First-principles data

Crystal; Case; Theory; Remark; Emission width at 0 K (electron capture at charge +1) [eV]
baddeleyite-type HfO₂; vacancy-In pair (v_O–In_Hf), O site with Hf coordination number 3 and average bond distance 2.08 Å, supercell moment 0 μB for charge +1, 1 μB for charge 0; HISS; "one charge is never the lowest (negative U); such values missed their lab check"; 0.51